Pca2_1 Hf0.5Zr0.5O2:(La,Y) with 3.12% La and 3.12% Y on the cation sublattice and 1.56% charge-compensating V_O on the O sublattice, fully relaxed, single Hf15Zr15LaYO63 SQS by r2SCAN+rVV10 -> effective coordination number of lanthanum 6.4, mean La bond length 2.401 angstrom, effective coordination number of hafnium 6.7, mean Hf bond length 2.130 angstrom, effective coordination number of zirconium 6.6, mean Zr bond length 2.144 angstrom
polar orthorhombic (Pca21) ZrO2 with La on 6.25% of the cation sites, Ce on 3.12% of the cation sites and compensating vacancies on 1.56% of the O sites, stress-free, one quasi-random Zr29La2CeO63 cell by r2SCAN+rVV10 -> effective coordination number of lanthanum 6.7, mean La bond length 2.400 angstrom, effective coordination number of zirconium 6.6, mean Zr bond length 2.145 angstrom, effective coordination number of cerium 6.9, mean Ce bond length 2.281 angstrom
monoclinic (P21/c) Hf0.5Zr0.5O2 with La on 12.5% of the cation sites and Nb on 12.5% of the cation sites, stress-free, one quasi-random Hf12Zr12La4Nb4O64 cell by r2SCAN+rVV10 (remark: the monoclinic phase is strongly distorted) -> effective coordination number of lanthanum 6.5, mean La bond length 2.352 angstrom, effective coordination number of hafnium 6.5, mean Hf bond length 2.130 angstrom, effective coordination number of zirconium 6.5, mean Zr bond length 2.140 angstrom
P42/nmc Hf0.5Zr0.5O2 containing 6.25 cation% La, 6.25 cation% Sc and compensating vacancies on 3.12% of O sites, fully relaxed, single Hf14Zr14La2Sc2O62 SQS by r2SCAN+rVV10 -> effective coordination number of lanthanum 7.8, mean La bond length 2.434 angstrom, effective coordination number of hafnium 6.7, mean Hf bond length 2.135 angstrom, effective coordination number of zirconium 6.7, mean Zr bond length 2.158 angstrom
SrTiO3 (perovskite, 4 f.u. cell, 1 La in place of Sr, 1 Al in place of Ti), most stable candidate in the search, +1% biaxially strained (001) layer with P1 symmetry by r2SCAN+rVV10 (remark: not checked against measurements; for one orientation of the dopants) -> La effective coordination number 10.9, maximum displacement of lanthanum atoms from their ideal sites 0.10 angstrom, mean titanium–ligand distance 1.954 angstrom, minimum bond length around Ti 1.915 angstrom, Ti effective coordination number 6, maximum displacement of titanium atoms from their ideal sites 0.04 angstrom
P42/nmc HfO2 containing 6.25 cation% La, 3.12 cation% Ce and compensating vacancies on 1.56% of O sites, fully relaxed, single Hf29La2CeO63 SQS by r2SCAN+rVV10 (remark: the tetragonal cell is distorted, and is tetragonal only on average) -> effective coordination number of lanthanum 7.9, mean La bond length 2.443 angstrom, effective coordination number of hafnium 6.7, mean Hf bond length 2.136 angstrom, effective coordination number of cerium 7.5, mean Ce bond length 2.334 angstrom
monoclinic (P21/c) HfO2 with La on 3.12% of the cation sites, Gd on 3.12% of the cation sites and compensating vacancies on 1.56% of the O sites, stress-free, one quasi-random Hf30LaGdO63 cell by r2SCAN+rVV10 -> effective coordination number of lanthanum 5.8, mean La bond length 2.359 angstrom, effective coordination number of hafnium 6.6, mean Hf bond length 2.125 angstrom, effective coordination number of gadolinium 6.8, mean Gd bond length 2.277 angstrom
tetragonal (P42/nmc) Hf0.5Zr0.5O2 with La on 3.12% of the cation sites, Sc on 3.12% of the cation sites and compensating vacancies on 1.56% of the O sites, stress-free, one quasi-random Hf15Zr15LaScO63 cell by r2SCAN+rVV10 (remark: the tetragonal cell is distorted, and is tetragonal only on average) -> effective coordination number of lanthanum 7.5, mean La bond length 2.450 angstrom, effective coordination number of hafnium 6.6, mean Hf bond length 2.132 angstrom, effective coordination number of zirconium 6.7, mean Zr bond length 2.151 angstrom